Simulation summary

compound  case  functional  remark  initial-state Zn 1s core-level binding energy shift relative to the Zn average in the defect-free film [eV]  Zn 1s binding energy shift in the initial-state approximation, relative to the same atom without the defect [eV]
non-crystalline Ga-Zn oxide of metal composition Ga:Zn = 1:5  Zn atom (bonded to 4 O; 3.78 Å from the defect) at an O vacancy (charge +2; the missing O was bonded to 1 Ga and 2 Zn; nearest metals Ga at 2.4 Å, Zn at 2.7 Å, Zn at 2.7 Å, Zn at 2.7 Å and Zn at 2.8 Å)  r²SCAN  not checked against measurements; a learned potential made the glass; without the cell's charged background, about 0.2 eV higher per unit of positive charge; with the core hole its sign may differ  -0.20  -0.23